{"formula": "InAl3P4", "sg": "Amm2", "case": "(100)-plane biaxial strain: -2%", "xc": "MACE-MPA-0 (machine-learned potential)", "volume per atom [Å^3/atom]": 21.6}
{"formula": "YSc3Pd8Cu4", "sg": "Immm", "case": "+1.5% uniaxial strain along [001]", "xc": "r2SCAN", "volume per atom [Å^3/atom]": 15.7}